First-principles data

crystal & system & functional & remark & result \\
\hline
amorphous In-Ga-Zn-O (In:Ga:Zn = 3:1:1) & nearest metal to an H on metal at an O vacancy holding one H (charge -1; with two electrons trapped on metals) & LAK ΔSCF on r2SCAN geometries & not checked against measurements; a learned potential made the glass; most sites may ionize in a larger cell; most sites are probably less stable than at charge +1 & site-to-site variation (1σ) in the Zn 2p core-level shift across the 5 sites where the atom in question is Zn 0.49 eV \\
atomic Cl adsorbed on Ru(0001), with a quarter layer of O in hcp hollows (2×2) & coverage 0.99 per nm² & r2SCAN+rVV10 & not checked against measurements & binding energy to the surface (negative if bound) -3.59 eV; adsorption energy relative to ½ Cl$_{2}$ -2.28 eV \\
Ca-doped, O-deficient tetragonal ZrO$_{2}$ (P42/nmc) with Ca on 9.38% of cation sites and compensating vacancies on 4.69% of O sites & stress-free, Zr$_{29}$Ca$_{3}$O$_{61}$ SQS supercell, one configuration & PBEsol & not checked against measurements & min(a$_{pc}$, b$_{pc}$, c$_{pc}$) 5.092 Å; length of the middle pseudocubic axis 5.113 Å; pseudocubic long-axis length 5.134 Å \\
clean wz-ZnO(10$\bar{1}$0) surface & C atom (in C2H6N; bonded to 3 H and N; C-N 1.42 Å) of the adsorbed product of the step Hf(NMe2)4 → Hf(NMe2)3* + NMe2*, surface concentration Γ = 0.75 nm⁻² & r2SCAN+rVV10 & the product may have lower forms & distance from C to its nearest bonded H neighbour 1.09 Å; max. C-H bond distance 1.16 Å; vertical position with respect to the top non-H surface atom prior to adsorption 2.2 Å \\
gas-phase reaction e + RuF(CO)$_{4}$ → Ru(CO)$_{4}$ + F⁺ + 2e & - & r2SCAN-D4//ωB97X-D3(BJ) & not checked against measurements & 0 K thermochemical limit for the reaction 21.12 eV \\
wurtzite Al$_{0.67}$Sc$_{0.33}$N co-doped with Mg (4.17% of cation sites) and Si (4.17% of cation sites) & single-domain, fully relaxed Al$_{28}$Sc$_{16}$Si$_{2}$Mg$_{2}$N$_{48}$ supercell, one special quasi-random structure & r²SCAN & not checked against measurements & e$_{33}$ 2.36 C m⁻²; e$_{31}$ -0.68 C m⁻²; e$_{15}$ -0.24 C m⁻²; clamped-film piezoelectric coefficient e$_{31}$,f -2.14 C m⁻² \\
AlN(0001), with NH2 on three in four of the top Al atoms and NH3 on the rest, carrying the product of N-H* + Mo(NtBu)2(NMe2)2 → N-Mo(NtBu)2(NMe2)* + HNMe2 & reaction Mo(NtBu)2(NMe2)* + H2 → MoH(NtBu)2* + HNMe2, A = 1.00 nm², P = 10 Pa & transition-state theory on HSE06-D3(BJ)//r2SCAN+rVV10 & not checked against measurements; the adsorbed and transition states count from slightly different forms of the surface; the polar slab has an unscreened field; the precursor's own reaction is doubtful; the reference surface relaxed to a lower form & log10 of the net turnover frequency in s⁻¹ at 150 °C, neglecting competing reactions -17.7; log10 of the net turnover frequency in s⁻¹ at 250 °C, neglecting competing reactions -13.8; log10 of the net turnover frequency in s⁻¹ at 350 °C, neglecting competing reactions -11.2; log10 of the net turnover frequency in s⁻¹ at 450 °C, neglecting competing reactions -9.3 \\
Si(OH)$_{3}$–OSi(OH)$_{3}$ + H$_{3}$O⁺(aq) (Si–O acid hydrolysis, SiO$_{2}$ cluster model) & associative pathway, 2 additional explicit waters, etchant concentration 1 mol/L & r2SCAN-D4/SMD//B3LYP-D4 & this method missed its lab check; probably too high, as the hydronium must stay beside the bond & Gibbs free energy barrier at 25 °C (largest rise from the reactants or any preceding minimum) 82.2 kJ/mol; common logarithm of the transition-state theory (TST) rate per bond per second in 1 molar etchant at 25 °C -1.6 \\
beta-Si$_{3}$N$_{4}$ & As-for-Si substitution (AsSi), charge state 0, total spin 1/2, point group approx. Cs & DD-PBE0 on HSE06 geometries & this charge is never the stable one & spin population summed over all As atoms 0.30 electrons; spin population summed over all N atoms 0.61 electrons; spin population summed over all Si atoms 0.09 electrons \\
gas-phase dissociative ionization e⁻ + TiCl2(NEt2) → TiCl(NEt2)⁺ + Cl + 2 e⁻ & - & PBE0-D3(BJ)//ωB97X-D3(BJ) & not checked against measurements & 0 K thermochemical limit for the reaction 11.02 eV \\
the reaction CH3C(CH)OH* → CH2C(CH)OH* + H* on Rh(111) & - & rev-vdW-DF2 & - & length of the breaking C-H bond in the transition state 1.39 Å; abs(ν$_{imag}$) at the TS, rigid slab 587 cm^-1; q$_{Bader}$(ads) at the TS -0.10 e; ΔZPE‡ (forward) -0.15 eV \\
alpha-quartz SiO$_{2}$ & Cr-for-Si substitution (CrSi), charge 0, spin 1, about C2 symmetry, nucleus: Cr with 4 O at 1.74 Å, part of the defect and with the most spin & PBEsol on HSE06 geometries & - & Voronoi atomic spin population ρ 1.719 electrons \\
non-crystalline HfO$_{2}$ with 6.7 surface OH groups per square nanometer & reaction O-[C3H9Si]* + HfI4 → O-HfI3* + [C3H9Si]I at a full inhibitor layer of (dimethylamino)trimethylsilane (bound by SiMe3(NMe2) + H* → SiC3H9* + C2H7N; 2.5 per nm²), less one molecule per cell,, A = 1.19 nm², P = 10 Pa & transition-state theory on ωB97M-V//r2SCAN+rVV10 & not checked against measurements; one patch of a glass that a learned potential made; with estimated vibrations & common logarithm of the forward reaction rate coefficient (per second, from the adsorbed state) at 250 °C -2.4 \\
reaction InH$_{2}$(PH$_{3}$)⁺(g) → InH(PH$_{3}$)(g) + H⁺(g) & - & ωB97M-V//ωB97X-D3(BJ) & not checked against measurements & dissociation energy (T = 0 K) 9.23 eV \\
aqueous complex formation ([Ni(H$_{2}$O)$_{6}$]^2+ + C$_{9}$H$_{6}$NO^- = [Ni(C$_{9}$H$_{6}$NO)(H$_{2}$O)$_{4}$]^+ + 2 H$_{2}$O) & ligand, in any protonation state: 8-hydroxyquinolinate & r2SCAN-D4/SMD//B3LYP-D4 with 12 explicit outer waters & the same calculation in ωB97M-V/SMD missed its lab check; the method's mean absolute error on like measurements is 1.9 log units & log K for binding at 25 °C 13.6 \\
dissociation of adsorbed C$_{2}$H$_{2}$ into 2 adsorbed CH on the Si-terminated Mo$_{3}$Si(110) surface & - & optB88-vdW//rev-vdW-DF2 & the same calculation in rev-vdW-DF2 missed its lab check & transition-state energy relative to the adsorbed reactant 1.02 eV; transition-state energy relative to the gas-phase reactant -1.18 eV \\
wurtzite GaN with Mg on 2.08% of the cation sites and O on 2.08% of the anion sites & stress-free, one quasi-random Ga47MgN47O cell & r2SCAN+rVV10 & not checked against measurements & basal-plane static dielectric constant at fixed strain 9.51; c-axis static dielectric constant, strain-clamped 10.56 \\
Si(111) with a full top-site H termination (one H per top Si atom) after adsorbing 6.9 H per nm² & removal of one surface atom as SiH4(g), periodic surface cell, 1.15 nm² in area & rev-vdW-DF2//r2SCAN+rVV10 & not checked against measurements; a rebuilt layer, which a real surface needn't reach; an upper bound & minimum removal energy over the sites sampled, any ligands coming from the surface 1.18 eV \\
gas-phase reaction SnMe3(O2CH) → SnHMe3 + CO2 & - & transition-state theory on r2SCAN-D4//PBE0-D3(BJ) & not checked against measurements & log10(k∞/s⁻¹) at 200 °C -3.0; log10(k∞/s⁻¹) at 300 °C -0.2; log10(k∞/s⁻¹) at 400 °C 1.8 \\
InGaZnO$_{4}$ quenched into the amorphous state at 3 K ps⁻¹ & O atom (neighbours Zn at 1.95 Å (which has 3 O), Zn at 1.95 Å (4 O), Zn at 2.09 Å (5 O), In at 2.10 Å (5 O); 2.7 Å from the defect) at an O vacancy holding two H (charge 0; as two H on metals; the missing O was bonded to 1 In, 1 Ga and 1 Zn; nearest metals Zn at 2.1 Å, In at 2.1 Å, Zn at 2.7 Å, Ga at 3.0 Å and Ga at 3.1 Å) & r²SCAN & such values missed their lab check; a learned potential made the glass & nuclear quadrupole coupling constant C_Q of ¹⁷O -2.15 MHz; η (EFG) 0.74 \\
SiH$_{2}$Cl$_{2}$_ads → SiH$_{2}$Cl_ads + Cl_ads on silicon-terminated TiSi$_{2}$(111) with the C54 structure & - & harmonic transition-state theory on RPBE//rev-vdW-DF2 & only an estimate, as no saddle converged; the reactant is unbound in this method, so this means little & log10 of the rate constant of the forward reaction in s⁻¹ at 200 °C 11.2; log10 of the rate constant of the forward reaction in s⁻¹ at 300 °C 11.4; log10 of the rate constant of the forward reaction in s⁻¹ at 400 °C 11.6 \\
Al-terminated Al$_{3}$Ta(110) slab with Ag substituted at one Al site 1.1 Å below the surface & - & rev-vdW-DF2 & - & Δz of Ag from the topmost clean-surface atoms (positive outward) -0.81 Å; displacement Δr of Ag from its nominal lattice site 0.25 Å; r(Ag–nearest Al) 2.64 Å; r(Ag–nearest Ta) 2.84 Å; atoms-in-molecules (AIM) charge of silver -1.17 e; maximum relaxation distance of any host atom 0.09 Å \\
bare TiN(100) & reaction SiMe(NMe2)3 → C7H20N3Si* + H* (by C-H scission, on the surface's metal atoms; SiMe(NMe2)3 = tris(dimethylamino)(methyl)silane), 1.16 nm² cell & r2SCAN+rVV10 & not checked against measurements & reaction energy with the products still adsorbed, referenced to the separated reactants -0.93 eV \\
periclase (MgO) & oxygen divacancy (VO–VO), energetically preferred configuration in each charge state & HSE06 & not checked against measurements & formation energy relative to the unstrained crystal at -1.5% hydrostatic volume strain, defect charge 0 60 meV; formation energy relative to the unstrained crystal at +1.5% hydrostatic volume strain, defect charge 0 -68 meV; ΔE$_{f}$ at -2% biaxial strain in the (001) plane, lowest-energy defect orientation, q = 0 72 meV; ΔE$_{f}$ at +2% biaxial strain in the (001) plane, lowest-energy defect orientation, q = 0 -154 meV; ΔE$_{form}$ (-1% strain, uniaxial stress ∥ [110], q = 0, most stable orientation) 23 meV; ΔE$_{form}$ (+1% strain, uniaxial stress ∥ [110], q = 0, most stable orientation) -32 meV \\